Within DFT-r2SCAN, NiCu5 in C2/m is found to have a width of the energy range where the principal components of Re ε differ in sign of 0.00 eV and an average interband contribution to Im(ε) in the 800–2500 nm range of 22. Within r²SCAN+rVV10, C9H9NO2 in P-1 is found to have a N-site Vzz of -6.04 ×10²¹ V/m², a η of the EFG at N of 0.32, a magnitude of the N quadrupole coupling constant of 2.99 MHz and a max. NQR freq. (N) of 2.48 MHz. Within DFT-r2SCAN, ThAsS in P4/nmm is found to have an As–As nearest-neighbor distance of 2.85 angstrom and a minimum thorium–sulfur bond distance d_min of 2.94 angstrom. RbLaIn2Cl6 in R3 was studied in DFT-HSE06, where its calculated band gap Eg equals 4.23 eV.